Calculated properties

Within PBEsol, Ni2AuIn (P4/mmm) (on the lattice of Pd2AuIn) (remark: doubtful) is found to have a Fermi-surface average of vF of 2.531 10⁵ m/s.